Computed values

Crystal; Symmetry; System; Functional; Result
Hf2CCl2; P-3m1, No. 164; -; r²SCAN; "mass per unit volume 7.92 g/cm^3; decomposition energy (negative if stable) -71 meV per atom; cohesive energy 6.26 eV per atom; N(EF) 0.23 per eV per atom"
ZnTi6Li2; I4/mmm, No. 139; -; r2SCAN+rVV10; ΔEf 0.1 eV per atom
LuAgMgTe3; R3m; -; strained cells' levels (r2SCAN, without spin-orbit coupling); CBM deformation potential E_def 1.6 eV
Al4SiC2; Fd-3m, No. 227; -; r²SCAN; V/N 14 A^3/atom
lead(II) iodate; P21, No. 4; -; r2SCAN+rVV10; V/N 16 A^3/atom
SiB; P63/mmc, No. 194; -; r²SCAN; ΔEf 0.7 eV per atom
CsW3Br3Cl4; R3; temperature: 300; Boltzmann equation in PET-MAD, on a structure that the potential relaxed and DFT didn't; "average lattice thermal conductivity at 300 K from the Boltzmann transport equation with a machine-learned potential 0.17 W/(m K); largest eigenvalue of the κl tensor at 300 K (MLIP + BTE) 0.19 W/(m K); lowest directional lattice thermal conductivity at 300 K from the Boltzmann transport equation with a machine-learning interatomic potential 0.14 W/(m K); ratio of κL along the most conductive direction to that along the least conductive at 300 K (Boltzmann transport, ML interatomic potential) 1.41; average isotopically pure lattice thermal conductivity at 300 K (BTE, machine-learning potential) 0.17 W/(m K); mean frequency-normalised phonon linewidth at 300 K from MLIP-based Boltzmann transport 5.52 %"
Ga2BeO4; I-42d, No. 122; temperature: 300; r²SCAN; "phonon thermal conductivity κph in the direction where it is highest, from the Boltzmann equation with r2SCAN at 300 K 26.37 W/(m K); isotropic average of the lattice thermal conductivity tensor at 300 K without isotopic disorder (phonon Boltzmann equation, r2SCAN meta-GGA) 25.40 W/(m K); four-phonon scattering fraction for heat-carrying modes at 300 K from the Boltzmann transport equation with r2SCAN 3.2 %; κ-weighted median phonon MFP (r2SCAN, BTE, 300 K) 93.8 nm; aa component of the lattice thermal conductivity tensor at 300 K (BTE with r2SCAN force constants) 24.23 W/(m K); κph(300 K) parallel to b from the Peierls–Boltzmann equation at the r²SCAN level 24.23 W/(m K)"